First-principles data

ScGe$_{2}$SbS$_{5}$, 2D slab, strained +1.5% along both in-plane axes
functional: GGA-PBE
remark: doubtful
electron affinity: 5.65 eV

ordered Sn$_{0.2}$Si$_{0.8}$C (I$\bar{4}$m2)
functional: GGA-PBE
remark: doubtful
static dielectric constant ε$_{0}$: 11.3

ordered Mg$_{0.75}$Zn$_{0.25}$O (P3m1)
functional: PBE+D4
hole conductivity effective mass (directional harmonic mean): 1.024 mₑ

Li4SrSe2I2 (P4/mmm), +3% shear strain between [001] and [100]
functional: PET-OMat-S (machine-learned potential)
E$_{strained}$ − E$_{unstrained}$: 0.640 meV per atom
shearing stress: 0.246 GPa